First-principles data

compound, method, remark, refractive index n at λ = 1550 nm
amorphous Sb41Ge27Se32, r2SCAN with HSE06's shift, a learned potential made the glass, 4.695